DFT results

B6As5Sb (No. 8) (in the B6P5Sb lattice) was studied in PBEsol, where its reciprocal of the direction-averaged inverse hole effective mass equals 0.242 m₀.
Within mBJ, Ag2MgSnSe2Te2 (No. 5) is found to have a reciprocal of the direction-averaged inverse hole effective mass of 0.410 m₀.
C2H8IN (No. 12) was studied in LDA, where its reciprocal of the direction-averaged inverse hole effective mass equals 1.626 m₀.
Within LDA, MgTiN2 (No. 122) (remark: doubtful) is found to have a reciprocal of the direction-averaged inverse hole effective mass of 2.105 m₀.